DFT results

oxygen vacancy with incorporated fluorine near the interface between amorphous Al2O3 and the amorphous SiO2 beneath it, 2.6 Å into the amorphous Al2O3 from interface 1 by HISS (remark: one site in one model; a metastable level in HSE06; the glass itself may hold the carrier; the same calculation in HSE06 missed its lab check) -> ε(+1/0) − E_VBM, a-Al2O3 5.87 eV
N on O's site near the interface of amorphous Al2O3 on amorphous InGaZnO4, 1.8 Å into the amorphous InGaZnO4 from interface 2, at a site bonded to 2 In + 2 Zn by DFT-HSE06 (remark: one site in one model; one charge is only metastable; the glass itself may hold the carrier; includes a wider rearrangement of the stack; not converged with the cell's size; an unsure charge correction; this method missed its lab check) -> ε(+3/+2) − E_VBM, a-Al2O3 3.09 eV, (+3/+2) charge transition level below the CBM of amorphous Al2O3 2.34 eV